{"compound": "H:Si₀.₅Ge₀.₅(100)-(2×1) with both atoms of every dimer singly H-terminated", "system": "surface Si atom (bonded to 3 Ge, and to Si of the adsorbate; level with the adsorbate-free surface's top heavy atom) beside the adsorbed product of the step Si-H* + SiH2(NEt2)2 → Si-SiH2(NEt2)* + HNEt2, coverage 0.82 per nm²", "method": "r²SCAN on r²SCAN+rVV10 geometries", "remark": "one random arrangement of the alloy; the product may have lower forms", "Bader charge of Si (ground state) [e]": 0.09, "Bader charge of Si (with the core hole, counting its charge) [e]": -0.83}
{"compound": "monoclinic HfO₂", "system": "Ta–Zr complex (TaHf–ZrHf), charge 0, spin 1/2, about C1 symmetry, nucleus: O with 1 Ta at 2.01 Å and 2 Hf at 2.08 to 2.13 Å, 2.01 Å from the atom with the most spin", "method": "DFT-HSE06", "net p spin on the atom (in its PAW sphere) [electrons]": -0.001}